DFT results

r2SCAN on HSE06 geometries gives a Ga-on-Si substitution neighboring a Sc-on-Si substitution in 4H-carborundum (space group P6₃mc) (4H polytype, charge -1, spin 1/2, on the hexagonal site of Si and the quasi-cubic site of Si, about Cs symmetry, nucleus: Si with 4 C at 1.87 to 1.89 Å, 4.51 Å from the atom with the most spin, mean of 2 alike) (remark: the isotropic part lacks core polarization) a Si-29 contact hyperfine constant of -4.85 MHz and a b(²⁹Si) (A∥ = a + 2b) of -1.94 MHz.